First-principles data

- the reaction CH3C(CH)CHC(CH2)CH3* + O* → CH3C(C)CHC(CH2)CH3* + OH* on Ru(0001): rev-vdW-DF2 C-H distance in the transition state (breaking bond) 1.49 Å, H-O distance in the transition state (forming bond) 1.29 Å, magnitude of the transition state's imaginary frequency (rigid slab) 1590 cm-1, net Bader charge on the adsorbate in the transition state -1.41 e, zero-point correction to the forward barrier -0.12 eV